DFT results

## BTe [P6₃/mmc]
HSE results
computed energy gap: 1.65 eV

## Co₄GaGe₃ [R3]
r²SCAN results
crystal elongation from the Wulff construction: 1
flatness of the Wulff polyhedron: 1
surface energy weighted by Wulff facet area fractions: 1.415 J m⁻²
formation energy at a particle size of 5 nm: 0.051 eV per atom
equilibrium crystal shape (ECS) sphericity Ψ: 0.94

## La8InAl7O24 [R-3], no spin
r2SCANh results
volumetric mass density: 6.64 g cm⁻³

## Li4BaMg2 [Cmmm]
r2SCAN+rVV10 results
volume: 28.7 Å3/atom

## YTi₁₅S₃₂ [R-3m]
r2SCANh results
volume: 20.1 Å3/atom

## NiAsS₃ [C2/m]
r2SCAN+rVV10 results
exfoliation energy (E_exf): 19.5 meV Å⁻²
exfoliation energy E_exf (dispersion term omitted): 4.15 meV Å⁻²

## Cr₈WMo₇F₄₈ [R-3]
r2SCAN+U results
heat of formation: -2.91 eV per atom

## potassium hexabromohafnate (K₂HfBr₆) [Fm-3m]
r2SCAN+rVV10 results
volumetric mass density: 4.26 g cm⁻³
energy above the lowest-energy combination of other phases: 17 meV/atom
cohesive energy per atom: 3.75 eV per atom